Task: estimate the one-shot HSE06 on r²SCAN+rVV10 orbitals and geometries result for a free-standing (111) film of 2 cation layers cut from monoclinic (P21/c) HfO2 (with 4 × (O replaced by 2 F) on each face per 49 Å² cell) (remark: this method missed its lab check; it may have no barrier to the lower form; only metastable; the k-mesh can miss a band edge).
Answer: ionisation energy from the bulk band edge (mean of both faces) 10.88 eV

Task: estimate the r²SCAN+rVV10 result for a t-ZrO2 (112) slab in vacuum (P42/nmc, 8 cation layers) (indexed with a = 3.6 Å, b = 3.6 Å, c = 5.2 Å, clean slab biaxially strained by +1.5%) (remark: not checked against measurements; it may have no barrier to the lower form; only metastable; the k-mesh can miss a band edge).
Answer: ionization energy averaged over both surfaces 6.28 eV, E_vac − E_CBM averaged over both faces 2.37 eV and calculated band gap E_g (counting any surface states) 3.9 eV

Q: What does HSE06 on r²SCAN+rVV10 geometries give for a t-Hf0.5Zr0.5O2 (110) slab in vacuum (P42/nmc, 8 cation layers) (Miller indices referred to a 3.6 × 3.6 × 5.2 Å cell, alternating Hf and Zr planes, 2 H2O adsorbed per 26 Å² cell on each surface) (remark: this method missed its lab check; it may have no barrier to the lower form; sensitive to the arrangement of H; only metastable; the k-mesh can miss a band edge)?
A: The ionisation energy from the bulk band edge (mean of both faces) is 6.72 eV.

Q: What does r²SCAN+rVV10 give for a free-standing (10-10) film of 6 cation layers cut from wurtzite (P63mc) ZnO (2×1 cell, with 2 HCl taken up on each face per 34 Å² cell) (remark: not checked against measurements; sensitive to the arrangement of H; the k-mesh can miss a band edge)?
A: The ionization energy averaged over both surfaces is 7.68 eV, the E_vac − E_CBM averaged over both faces is 6.11 eV and the calculated band gap E_g (counting any surface states) is 1.6 eV.